Computed values

compound & symmetry & method & remark & energy of mixing from Mg2Hg2STe3 and Mg2Zn2STe3 in the Pmm2 structure [meV/atom] \\
\hline
Mg2ZnHgSTe3 & Pmm2 & HSE06 & doubtful: it includes the strain energy of another functional's geometry & -0.038 \\